4H-SiC (P6₃mc), nitrogen–titanium defect pair (N(C)–Ti(Si)), 4H polytype, charge 0, spin 1/2, on the hexagonal site of C and the quasi-cubic site of Si, about Cs symmetry, nucleus: Si with 1 N at 1.83 Å and 3 C at 1.86 to 1.89 Å, 3.0 Å from the atom with the most spin by HSE06 -> N↑ − N↓ in the atom's Voronoi cell 0.007 electrons, atomic s spin population ρ_s (PAW sphere) 0.002 electrons, atomic d spin population ρ_d (PAW sphere) 0.003 electrons
zinc-blende Si₀.₅Ge₀.₅, palladium substitutional on silicon, an ordered alloy, charge +1, spin 1/2, about C3v symmetry, nucleus: Si with 4 Ge at 2.39 to 2.41 Å, 6.19 Å from the atom with the most spin, mean of 3 alike by r²SCAN on HSE06 geometries (remark: sensitive to the k-mesh) -> N↑ − N↓ in the atom's Voronoi cell 0.033 electrons
GaAs, platinum substitutional on gallium, charge +1, spin 1, about Cs symmetry, nucleus: As with 4 Ga at 2.45 to 2.46 Å, 6.16 Å from the atom with the most spin, mean of 2 alike by HSE06 (remark: the ground state is unsure; sensitive to the k-mesh) -> N↑ − N↓ in the atom's Voronoi cell 0.026 electrons, atomic s spin population ρ_s (PAW sphere) 0.002 electrons, atomic p spin population ρ_p (PAW sphere) 0.013 electrons
HfO2 (Pca21), Sc on Hf's site next to a vacancy of O, charge +2, spin 1/2, on the O site with 3 Hf at a mean 2.10 Å, about C1 symmetry, nucleus: O with 3 Hf at 2.03 to 2.26 Å, 2.54 Å from the atom with the most spin by r²SCAN on HSE06 geometries (remark: the electron may be partly the host's own) -> N↑ − N↓ in the atom's Voronoi cell 0.137 electrons
monoclinic ZrO₂ (P2₁/c), niobium–fluorine defect pair (Nb(Zr)–Fᵢ), charge -2, spin 1, about C1 symmetry, nucleus: Nb with 7 O at 2.07 to 2.35 Å, part of the defect and with the most spin by DD-PBE0 on HSE06 geometries -> N↑ − N↓ in the atom's Voronoi cell 1.439 electrons
ordered Hf₀.₅Zr₀.₅O₂ (Pc), silicon–tantalum defect pair (Si(Hf)–Ta(Hf)), polar orthorhombic phase, Hf and Zr in alternate (001) planes, charge 0, spin 1/2, about C1 symmetry, nucleus: O with 1 Ta at 2.10 Å, 2 Zr at 2.15 to 2.20 Å and 1 Hf at 2.26 Å, 2.1 Å from the atom with the most spin by r²SCAN on HSE06 geometries (remark: this charge is never the stable one) -> N↑ − N↓ in the atom's Voronoi cell 0.041 electrons
Si, tellurium–oxygen defect pair (Te(Si)–Oᵢ), charge +1, spin 1/2, about Cs symmetry, nucleus: Si with 4 Si at 2.35 to 2.36 Å, 3.63 Å from the atom with the most spin, mean of 2 alike by r²SCAN on HSE06 geometries (remark: probably depends on the cell's size) -> N↑ − N↓ in the atom's Voronoi cell 0.012 electrons
zircon-type HfSiO₄, boron–phosphorus defect pair (B(Si)–P(Si)), charge -1, spin 1/2, about C1 symmetry, nucleus: Si with 4 O at 1.62 to 1.63 Å, 5.49 Å from the atom with the most spin by HSE06 (remark: this charge is never the stable one) -> N↑ − N↓ in the atom's Voronoi cell 0.001 electrons
cubic Y₂O₃, nitrogen–hydrogen defect pair (N(O)–Hᵢ), charge -1, spin 1/2, about C1 symmetry, nucleus: Y with 5 O at 2.24 to 2.39 Å, 1 N at 2.43 Å and 1 H at 2.53 Å, with the most spin by PBEsol on HSE06 geometries (remark: this charge is never the stable one) -> N↑ − N↓ in the atom's Voronoi cell 0.142 electrons
AlN, sulfur substitutional on nitrogen, charge 0, spin 1/2, about Cs symmetry, nucleus: Al with 4 N at 1.86 to 1.90 Å, 4.99 Å from the atom with the most spin, mean of 2 alike by PBEsol on HSE06 geometries -> N↑ − N↓ in the atom's Voronoi cell 0.012 electrons
β-Si₃N₄ (P6₃/m), selenium substitutional on nitrogen, charge +2, spin 1/2, on the N site with 3 Si at a mean 1.73 Å, about C3h symmetry, nucleus: Si with 4 N at 1.72 to 1.78 Å, 3.39 Å from the atom with the most spin, mean of 6 alike by DD-PBE0 on HSE06 geometries -> N↑ − N↓ in the atom's Voronoi cell 0.000 electrons
α-Al₂O₃, cadmium substitutional on aluminum, charge +1, spin 1, about C3 symmetry, nucleus: Cd with 6 O at 2.04 to 2.15 Å, part of the defect, 2.15 Å from the atom with the most spin by DD-PBE0 on HSE06 geometries -> N↑ − N↓ in the atom's Voronoi cell 0.235 electrons
rutile GeO₂, copper substitutional on germanium, charge -2, spin 1/2, about C2h symmetry, nucleus: Ge with 6 O at 1.83 to 1.96 Å, 3.38 Å from the atom with the most spin, mean of 2 alike by HSE06 -> N↑ − N↓ in the atom's Voronoi cell 0.002 electrons, atomic s spin population ρ_s (PAW sphere) 0.001 electrons, atomic p spin population ρ_p (PAW sphere) 0.001 electrons, atomic d spin population ρ_d (PAW sphere) 0.001 electrons
A-La₂O₃, silicon–oxygen defect pair (Si(La)–Oᵢ), charge +2, spin 1/2, about Cs symmetry, nucleus: Si with 4 O at 1.65 to 1.68 Å, part of the defect, 2.96 Å from the atom with the most spin by HSE06 -> N↑ − N↓ in the atom's Voronoi cell -0.001 electrons, atomic p spin population ρ_p (PAW sphere) -0.001 electrons